Computed values

According to PBE0@PBE, yttrium orthoaluminate (R-3c, No. 167) (under biaxial strain of +1% in the (0001) plane) has a theoretical band gap of 7.67 eV.